gaseous Hf(OtBu)2, name: bis(tert-butoxo)hafnium by ωB97M-V//ωB97X-D3(BJ) -> Hf-centred 5d character of the orbital holding the additional electron in the structurally relaxed anion 97 %, r.m.s. radius of the attached electron's orbital in the geometry-optimised anion 1.6 Å